Calculated properties

With DD-RSH-CAM, we obtain for Fe in an interstitial position (Fe_i) in monoclinic hafnium dioxide (space group P21/c, No. 14) (remark: a lower state may be missing; a further charge may be stable; this method missed its lab check) a lowest stable net charge of -2 e.

With r²SCAN with HSE06 band edges, we obtain for Au in an interstitial position (Au_i) in sinoite (disilicon dinitride oxide) (remark: a lower state may be missing; the carriers may be the host's own; a further charge may be stable) a lowest stable net charge of -1 e.

Calculations on Zn in an interstitial position (Zn_i) in wurtzite cadmium selenide with HSE (remark: a further charge may be stable; a lower state may be missing; this method missed its lab check) yield a lowest stable net charge of 0.00 e.

With r²SCAN with HSE06 band edges, we obtain for Cr in an interstitial position (Cr_i) in alpha-aluminum trifluoride (remark: a lower state may be missing; a charge may not be stable; the guest may have taken a host atom's site) a lowest stable net charge of -2 e.

With DD-RSH-CAM, we obtain for Cd on C's site in 4H-SiC (space group P63mc) (on the 2b site with 4 Si neighbours at a mean 1.88 Å) (remark: a further charge may be stable; a charge may not be stable) a lowest stable net charge of -2 e.

Calculations on Pt on Zr's site in monoclinic ZrO2 (space group P21/c) with HSE yield a lowest stable net charge of -4 e.

Calculations on substitutional Sb on the Ga site (Sb_Ga) in zincblende gallium(III) phosphide with HSE (remark: a charge may not be stable) yield a lowest stable net charge of -1 e.

With r²SCAN with HSE06 band edges, we obtain for Ar in an interstitial position (Ar_i) in cubic yttrium(III) oxide (remark: the carriers may be the host's own; a lower state may be missing; a further charge may be stable) a lowest stable net charge of 0.00 e.

With r²SCAN with HSE06 band edges, we obtain for W in an interstitial position (W_i) in zincblende aluminium phosphide (remark: a lower state may be missing) a lowest stable net charge of 0.00 e.

Calculations on Cr in an interstitial position (Cr_i) in 2H-tungsten disulphide with HSE (remark: a lower state may be missing; a further charge may be stable; this method missed its lab check) yield a lowest stable net charge of 0.00 e.

With HSE, we obtain for substitutional In on the Ti site (In_Ti) in rutile titania (space group P42/mnm, No. 136) (remark: a lower state may be missing; a further charge may be stable; not checked against measurements) a lowest stable net charge of -1 e.

With r²SCAN+rVV10 with HSE06 band edges, we obtain for substitutional Cl on the S site (Cl_S) in 3R-molybdenum(IV) sulfide (space group R3m, No. 160) (on the 3a site with 3 Mo neighbours at a mean 2.40 Å) (remark: a charge may not be stable; this method missed its lab check) a lowest stable net charge of -1 e.

Calculations on P in an interstitial position (P_i) in ordered PbZr0.5Ti0.5O3 (space group R3m, No. 160) with HSE (remark: a lower state may be missing; the guest may have taken a host atom's site; a further charge may be stable; this method missed its lab check) yield a lowest stable net charge of -3 e.

With HSE, we obtain for B in an interstitial position (B_i) in diamond cubic silicon (space group Fd-3m, No. 227) (remark: a lower state may be missing; a further charge may be stable; this method missed its lab check) a lowest stable net charge of -1 e.

Calculations on substitutional In on the Zr site (In_Zr) in ordered Hf0.5Zr0.5O2 (space group Cmmm, No. 65) with DD-RSH-CAM (remark: a lower state may be missing; a further charge may be stable; this method missed its lab check) yield a lowest stable net charge of -1 e.

With HSE, we obtain for substitutional H on the N site (H_N) in Al7BN8 (space group Cm, No. 8) (an ordered alloy, on the 2a site with 1 B + 3 Al neighbours at a mean 1.83 Å) (remark: a charge may not be stable; the carriers may be the host's own) a lowest stable net charge of -2 e.

With DD-RSH-CAM, we obtain for substitutional Pd on the Si site (Pd_Si) in beta-silicon nitride a lowest stable net charge of -4 e.

With DD-RSH-CAM, we obtain for Au in an interstitial position (Au_i) in alpha-aluminium oxide (remark: a lower state may be missing; the carriers may be the host's own; a further charge may be stable; this method missed its lab check) a lowest stable net charge of -1 e.

Calculations on interstitial B in wurtzite BeO (space group P63mc) with DD-RSH-CAM (remark: a lower state may be missing; this method missed its lab check) yield a lowest stable net charge of -3 e.

With r²SCAN with HSE06 band edges, we obtain for Cr in an interstitial position (Cr_i) in magnesium aluminum oxide spinel (remark: a lower state may be missing; a charge may not be stable) a lowest stable net charge of -1 e.

Calculations on B in an interstitial position (B_i) in α-arsenic(III) selenide with DD-RSH-CAM (remark: a lower state may be missing; this method missed its lab check) yield a lowest stable net charge of -1 e.

With r²SCAN with HSE06 band edges, we obtain for interstitial Mo in zinc-blende BP (space group F-43m) (remark: a lower state may be missing) a lowest stable net charge of 0.00 e.